DFT results

PW91 gives ordered Ge₀.₅Si₀.₅O₂ (space group Cmmm, #65) a θ_D^el of 887.2 K.

PBEsol gives hafnium tantalum boride (HfTaB₂) (space group P4/mmm, #123) a θ_D^el of 470.0 K.

MACE-MPA-0 (machine-learned potential) predicts that MgS (magnesium sulfide) (space group F4̄3m, #216) has a θ_D^el of 364.9 K.

PBEsol predicts that omeiite (OsAs2) (space group Pnnm) has a θ_D^el of 434.6 K.

PBEsol gives ordered In₁.₅Al₀.₅O₃ (space group R3, #146) a θ_D^el of 495.7 K.

PET-OMAD-S (machine-learned potential) gives InScN2 (space group Pna21) a θ_D^el of 387.6 K.

PBEsol predicts that ordered AgAl₀.₅Ga₀.₅S₂ (space group I4̄, #82) has a θ_D^el of 269.9 K.

PBE gives calcium scandium tin oxide (CaSc₂SnO₆) (space group R3̄, #148) a θ_D^el of 554.4 K.

LDA predicts that thallium gallium phosphide (TlGa₂P₃) (space group I4̄m2, #119) has a θ_D^el of 332.1 K.

r²SCAN predicts that CdSnAs₂ (cadmium tin arsenide) (space group P4̄m2, #115) has a θ_D^el of 229.6 K. In the lab, CdSnAs2 (chalcopyrite, I-42d) shows a Debye temperature of 234 K (calorimetric, 0 K value, low-temperature specific heat).

LDA predicts that ordered Ta₀.₅Nb₀.₅N (space group Imm2, #44) has a θ_D^el of 712.4 K.

PET-OMAD-S (machine-learned potential) predicts that In2GaAl4N7 (space group Imm2) has a θ_D^el of 597.7 K.